Within unimolecular rate theory on r2SCAN-D4//PBE0-D3(BJ), gaseous Ru(acac)2(CO)2 (10 Pa in 100 Pa of N2, acac: acetylacetonate) (remark: the same calculation in ωB97M-V missed its lab check on main-group rates) is found to have a lg(k_upper / s⁻¹) at 100 °C, one-step unimolecular decomposition, sum over channels of -9.7, a lg(k_upper / s⁻¹) at 200 °C, one-step unimolecular decomposition, sum over channels of -3.8, a lg(k_upper / s⁻¹) at 300 °C, one-step unimolecular decomposition, sum over channels of 0.0, a lg(k_upper / s⁻¹) at 400 °C, one-step unimolecular decomposition, sum over channels of 2.7 and a temperature for an upper-limit total one-step unimolecular decomposition rate of 0.01 s⁻¹ of 245 °C.

Within unimolecular rate theory on ωB97M(2)//PBE0-D3(BJ), gaseous IrO3 (10 Pa in 100 Pa N2) (remark: the same calculation in ωB97M-V missed its lab check on main-group rates) is found to have a lg(k_upper / s⁻¹) at 100 °C, one-step unimolecular decomposition, sum over channels of -43.2, a lg(k_upper / s⁻¹) at 200 °C, one-step unimolecular decomposition, sum over channels of -31.5, a lg(k_upper / s⁻¹) at 300 °C, one-step unimolecular decomposition, sum over channels of -23.9 and a lg(k_upper / s⁻¹) at 400 °C, one-step unimolecular decomposition, sum over channels of -18.6.

gaseous cyclo[C(C(CH2)(CH3))CHCHC(CH3)CHCH] (10 Pa in 100 Pa N2) was studied in unimolecular rate theory on ωB97M(2)//PBE0-D3(BJ) (remark: the same calculation in ωB97M-V missed its lab check on main-group rates; faster routes may be missing), where its lg(k_upper / s⁻¹) at 100 °C, one-step unimolecular decomposition, sum over channels equals -35.5, its lg(k_upper / s⁻¹) at 200 °C, one-step unimolecular decomposition, sum over channels equals -24.5, its lg(k_upper / s⁻¹) at 300 °C, one-step unimolecular decomposition, sum over channels equals -17.3, its lg(k_upper / s⁻¹) at 400 °C, one-step unimolecular decomposition, sum over channels equals -12.2 and its temperature for an upper-limit total one-step unimolecular decomposition rate of 0.01 s⁻¹ equals 755 °C.

gaseous SiCl2 (10 Pa in 100 Pa N2) was studied in unimolecular rate theory on r2SCAN-D4//PBE0-D3(BJ) (remark: the same calculation in ωB97M-V missed its lab check on main-group rates), where its lg(k_upper / s⁻¹) at 100 °C, one-step unimolecular decomposition, sum over channels equals -50.0, its lg(k_upper / s⁻¹) at 200 °C, one-step unimolecular decomposition, sum over channels equals -37.4, its lg(k_upper / s⁻¹) at 300 °C, one-step unimolecular decomposition, sum over channels equals -29.2 and its lg(k_upper / s⁻¹) at 400 °C, one-step unimolecular decomposition, sum over channels equals -23.5.

Within unimolecular rate theory on r2SCAN-D4//PBE0-D3(BJ), gaseous CH3I (10 Pa in 100 Pa N2) (remark: the same calculation in ωB97M-V missed its lab check on main-group rates) is found to have a lg(k_upper / s⁻¹) at 100 °C, one-step unimolecular decomposition, sum over channels of -18.0, a lg(k_upper / s⁻¹) at 200 °C, one-step unimolecular decomposition, sum over channels of -11.9, a lg(k_upper / s⁻¹) at 300 °C, one-step unimolecular decomposition, sum over channels of -7.9, a lg(k_upper / s⁻¹) at 400 °C, one-step unimolecular decomposition, sum over channels of -5.1 and a temperature for an upper-limit total one-step unimolecular decomposition rate of 0.01 s⁻¹ of 565 °C.

Within unimolecular rate theory on PBE0-D3(BJ), gaseous Ti(CH3)Cl3 (10 Pa in 100 Pa N2) (remark: the same calculation in ωB97M-V missed its lab check on main-group rates) is found to have a lg(k_upper / s⁻¹) at 100 °C, one-step unimolecular decomposition, sum over channels of -11.8, a lg(k_upper / s⁻¹) at 200 °C, one-step unimolecular decomposition, sum over channels of -5.9, a lg(k_upper / s⁻¹) at 300 °C, one-step unimolecular decomposition, sum over channels of -2.3, a lg(k_upper / s⁻¹) at 400 °C, one-step unimolecular decomposition, sum over channels of 0.0 and a temperature for an upper-limit total one-step unimolecular decomposition rate of 0.01 s⁻¹ of 310 °C.

gaseous cyclo[CH2CH2CH2CH2CH2CH2CH2CH2] (10 Pa in 100 Pa N2) was studied in unimolecular rate theory on ωB97M(2)//PBE0-D3(BJ) (remark: the same calculation in ωB97M-V missed its lab check on main-group rates; faster routes may be missing), where its lg(k_upper / s⁻¹) at 100 °C, one-step unimolecular decomposition, sum over channels equals -37.9, its lg(k_upper / s⁻¹) at 200 °C, one-step unimolecular decomposition, sum over channels equals -26.1, its lg(k_upper / s⁻¹) at 300 °C, one-step unimolecular decomposition, sum over channels equals -18.5, its lg(k_upper / s⁻¹) at 400 °C, one-step unimolecular decomposition, sum over channels equals -13.1 and its temperature for an upper-limit total one-step unimolecular decomposition rate of 0.01 s⁻¹ equals 775 °C.

gaseous Co(CH2CHCH2)(CO)3 (10 Pa in 100 Pa N2) was studied in unimolecular rate theory on r2SCAN-D4//PBE0-D3(BJ) (remark: the same calculation in ωB97M-V missed its lab check on main-group rates), where its lg(k_upper / s⁻¹) at 100 °C, one-step unimolecular decomposition, sum over channels equals -0.5, its lg(k_upper / s⁻¹) at 200 °C, one-step unimolecular decomposition, sum over channels equals 3.1, its lg(k_upper / s⁻¹) at 300 °C, one-step unimolecular decomposition, sum over channels equals 4.9, its lg(k_upper / s⁻¹) at 400 °C, one-step unimolecular decomposition, sum over channels equals 5.8 and its temperature for an upper-limit total one-step unimolecular decomposition rate of 0.01 s⁻¹ equals 70 °C.

Within unimolecular rate theory on ωB97M-V//PBE0-D3(BJ), gaseous CH3CH2CH2N(CH3)CH3 (10 Pa in 100 Pa of N2) (remark: this method missed its lab check on main-group rates) is found to have a lg(k_upper / s⁻¹) at 100 °C, one-step unimolecular decomposition, sum over channels of -24.8, a lg(k_upper / s⁻¹) at 200 °C, one-step unimolecular decomposition, sum over channels of -15.2, a lg(k_upper / s⁻¹) at 300 °C, one-step unimolecular decomposition, sum over channels of -8.9, a lg(k_upper / s⁻¹) at 400 °C, one-step unimolecular decomposition, sum over channels of -4.5 and a temperature for an upper-limit total one-step unimolecular decomposition rate of 0.01 s⁻¹ of 475 °C.

gaseous MeCpH (10 Pa in 100 Pa of N2, MeCpH: 1-methylcyclopentadiene) was studied in unimolecular rate theory on ωB97M(2)//PBE0-D3(BJ) (remark: the same calculation in ωB97M-V missed its lab check on main-group rates; faster routes may be missing), where its lg(k_upper / s⁻¹) at 100 °C, one-step unimolecular decomposition, sum over channels equals -30.4, its lg(k_upper / s⁻¹) at 200 °C, one-step unimolecular decomposition, sum over channels equals -20.4, its lg(k_upper / s⁻¹) at 300 °C, one-step unimolecular decomposition, sum over channels equals -13.8, its lg(k_upper / s⁻¹) at 400 °C, one-step unimolecular decomposition, sum over channels equals -9.2 and its temperature for an upper-limit total one-step unimolecular decomposition rate of 0.01 s⁻¹ equals 650 °C.

gaseous Al(N(CH3)2)2(hfac) (10 Pa in 100 Pa of N2, hfac: hexafluoroacetylacetonate) was studied in unimolecular rate theory on CCSD(T)//PBE0-D3(BJ) (remark: the same calculation in ωB97M-V missed its lab check on main-group rates), where its lg(k_upper / s⁻¹) at 100 °C, one-step unimolecular decomposition, sum over channels equals -18.6, its lg(k_upper / s⁻¹) at 200 °C, one-step unimolecular decomposition, sum over channels equals -11.8, its lg(k_upper / s⁻¹) at 300 °C, one-step unimolecular decomposition, sum over channels equals -6.7, its lg(k_upper / s⁻¹) at 400 °C, one-step unimolecular decomposition, sum over channels equals -2.9 and its temperature for an upper-limit total one-step unimolecular decomposition rate of 0.01 s⁻¹ equals 430 °C.

gaseous SiCl3CH2CHCH2 (10 Pa in 100 Pa of N2) was studied in unimolecular rate theory on CCSD(T)//PBE0-D3(BJ) (remark: the same calculation in ωB97M-V missed its lab check on main-group rates; faster routes may be missing; the program warned about an electronic state), where its lg(k_upper / s⁻¹) at 100 °C, one-step unimolecular decomposition, sum over channels equals -26.9, its lg(k_upper / s⁻¹) at 200 °C, one-step unimolecular decomposition, sum over channels equals -17.2, its lg(k_upper / s⁻¹) at 300 °C, one-step unimolecular decomposition, sum over channels equals -10.9, its lg(k_upper / s⁻¹) at 400 °C, one-step unimolecular decomposition, sum over channels equals -6.5 and its temperature for an upper-limit total one-step unimolecular decomposition rate of 0.01 s⁻¹ equals 545 °C.